Calculated properties

At the r²SCAN+rVV10 level, K$_3$AcNp$_2$Se$_6$ (C2/m) shows a magnetic moment on the neptunium atom of 3.76 μB.